First-principles data

Formula	System	Method	Remark	Final-state energy with products adsorbed, relative to reactants at infinite separation [eV]
amorphous HfO2 with 6.7 F per nm²	reaction [C6H6N]H* + Ru(EtCp)2 → [C6H6N]Ru(EtCp)* + EtCpH (Ru(EtCp)2 = bis(ethylcyclopentadienyl)ruthenium) at a full inhibitor layer of aniline (bound by aniline → aniline*; 3.3 per nm²), 1.19 nm² cell	HSE06-D3(BJ)//r2SCAN+rVV10	not checked against measurements; a spectator ligand has slipped on or left its metal; one patch of a glass that a learned potential made; the slab has a lower form	3.24